Calculated properties

formula  space group  theory  remark  alloy formation enthalpy from the Fm-3m parent compounds NbRu2Li and NbRu2In [meV per atom]
Nb4Ru8Li3In  Pm-3m  revTPSS  doubtful: it includes the strain energy of another functional's geometry  28.52